DFT results

SSnTe7Zr3 in P3m1 by SCAN+rVV10 => average volume per atom 30.6 Å^3/atom
AlInGa2As3Sb in Amm2, +1.5% biaxial strain in the (001) plane by r2SCAN => average volume per atom 26.1 Å^3/atom